Calculated properties

hybrid DFT (HSE06) run on CsCa(N₃)Cl₂ (P2/m) finished: theoretical VBM–CBM gap = 5.68 eV
GW (G0W0@r2SCAN) run on SrTa4O11 (P6322), start: r²SCAN finished: theoretical VBM–CBM gap = 5.42 eV
evGW0 run on Ge₂Sb₂Se₃S₂ (P3̄m1) finished: theoretical VBM–CBM gap = 0.89 eV
hybrid DFT (HSE06) run on PdGe₂Se₄ (P2/m) finished: theoretical VBM–CBM gap = 1.31 eV